DFT results

[r²SCAN] HfLaN2 in R-3m, No. 166: formation energy = -1.78 eV per atom
[r²SCAN] GaInZn2O5 in P63/mmc, No. 194: density = 6.22 g/cm³, energy above competing phases = 16 meV/atom, cohesive energy = 4.31 eV/atom
[HSE] BeZnSrO3 in Cc, No. 9: theoretical least direct gap = 5.00 eV, theoretical band gap with spin-orbit coupling = 4.88 eV
[r²SCAN] Th5Si4 in P6/mmm, (0001) surface: surface energy = 1.62 J/m²